First-principles data

HSE06 on r2SCAN geometries run on amorphous indium zinc oxide with an atomic In:Zn ratio of 5:1, In atom (bonded to 5 O; to 6 O without the defect; 2.56 Å from the defect) at an O vacancy holding one H (charge +1; as H on metal; the missing O was bonded to 3 In and 1 Zn; nearest metals In at 2.1 Å, In at 2.2 Å, In at 2.6 Å, Zn at 3.3 Å and In at 3.4 Å) (remark: such values missed their lab check, which had only other elements; a learned potential made the glass) finished: quadrupole coupling C_Q of ¹¹⁵In = -329 MHz